clean (100) surface of TiN, reaction [C3H7O]* + MoO2Cl2 → Cl* + [C3H7O]MoO2Cl at a full inhibitor layer of isopropanol (bound by iPrOH → C3H7O* + ½ H2; 5.0 per nm²), less one molecule per cell,, 10 Pa gas pressure, 1.78 nm² cell; transition-state theory on r²SCAN+rVV10 (remark: not checked against measurements; with estimated vibrations); Arrhenius activation energy E<sub>a</sub> with the adsorbed state as initial state, T = 400 °C 0.70 eV; log10(A / s⁻¹) for the reaction from the adsorbed state at 400 °C 13.2; log10(k/s⁻¹) from the adsorbed state at 400 °C 8.0; log10 of the reaction probability at 400 °C 0.0
amorphous HfO<sub>2</sub> with 6.7×10¹⁴ OH/cm², tetrakis(dimethylamido)hafnium adsorbed on a full inhibitor layer of butanoic acid (bound by nPrCOOH + OH* → C4H7O2* + H2O; 5.0 per nm²), 1.19 nm² surface unit cell; transition-state theory on optB88-vdW//r²SCAN+rVV10 (remark: not checked against measurements; one patch of a glass that a learned potential made; with estimated vibrations); decadic logarithm of the molecular desorption rate constant in s⁻¹ at 150 °C 8.9; decadic logarithm of the molecular desorption rate constant in s⁻¹ at 250 °C 10.9; decadic logarithm of the molecular desorption rate constant in s⁻¹ at 350 °C 12.2
bare Cu(111) surface, reaction Ru(EtCp)2 → C14H17Ru* + H* (by C-H scission; Ru(EtCp)2 = bis(ethylcyclopentadienyl)ruthenium) at a full inhibitor layer of 1-hexene (bound by BuCHCH2 → C6H11* + ½ H2; 2.7 per nm²), less one molecule per cell,, 1.48 nm² surface unit cell; r²SCAN+rVV10 (remark: not checked against measurements); adsorbed-product state energy with respect to the isolated reactants -0.93 eV
bare W(110) surface, MoCl5 adsorbed on a full inhibitor layer of FC6H4NH2 (bound by FC6H4NH2 → C6H5NF* + ½ H2; 2.7 per nm²), 10 Pa gas pressure, 1.48 nm² cell; transition-state theory on rev-vdW-DF2//r²SCAN+rVV10 (remark: not checked against measurements; each molecule is taken to wait as the bound ion; it binds more strongly between the inhibitors; the adsorbed precursor is ionized, so this holds only at about one per cell; with estimated vibrations); lg θ<sub>eq</sub> for molecular adsorption at 400 °C, with no reactions considered -3.3
amorphous SiO2 with 4.1 OH per nm², reaction [C6H5O]* + Ru(tmm)(CO)3 → [C6H5O]Ru(tmm)(CO)2* + CO (Ru(tmm)(CO)3 = tricarbonyl(trimethylenemethane)ruthenium) at a full inhibitor layer of phenol (bound by phenol + OH* → C6H5O* + H2O; 4.1 per nm²), less one molecule per cell,, 1.45 nm² cell; r²SCAN+rVV10 (remark: not checked against measurements; from a constrained structure, not a true saddle; one patch of a glass that a learned potential made; the slab has a lower form); transition-state level, with the zero of energy at the separated reactants 1.90 eV; E<sub>a</sub> from the adsorbed state 2.53 eV
bare Mo(110) surface, reaction AlCl3 → AlCl2* + Cl* at a full inhibitor layer of butanethiol (bound by BuSH → C4H9S* + ½ H2; 5.9 per nm²), less one molecule per cell,, 10 Pa gas pressure, 1.54 nm² cell; transition-state theory on r²SCAN+rVV10 (remark: not checked against measurements; from a constrained structure, not a true saddle; the top may be a constrained point on the way into the layer; with estimated vibrations); log10(A / s⁻¹) for the reaction from the adsorbed state at 250 °C 12.9; log10(k/s⁻¹) from the adsorbed state at 250 °C 6.0
bare Ru(0001) surface, reaction SiC2H5Cl2* → SiCH3Cl* + CH2* + Cl* at a full inhibitor layer of dichlorodimethylsilane (bound by SiMe2Cl2 → SiC2H5Cl2* + ½ H2; 2.5 per nm²), 1.57 nm² surface unit cell; transition-state theory on optB88-vdW//r²SCAN+rVV10 (remark: r2SCAN+rVV10 missed its lab check on layers' densities and losses; for a layer that isn't crowded; no saddle was found; some of the layer's molecules broke further as it was packed; with estimated vibrations); log10 of the forward rate per site in s⁻¹ at 250 °C, ignoring the reverse reaction 13.0
amorphous WO3 with 4.1 OH per nm² (a model of tungsten's native oxide), carrying the product of O-H* + Ru(dmpd)2 → O-Ru(dmpd)* + Hdmpd, H2 adsorbed, 10 Pa gas pressure, 1.46 nm² cell; transition-state theory on r²SCAN+rVV10 (remark: not checked against measurements; one patch of a glass that a learned potential made; the precursor's own reaction is doubtful); lg θ<sub>eq</sub> for molecular adsorption at 250 °C, with no reactions considered -6.1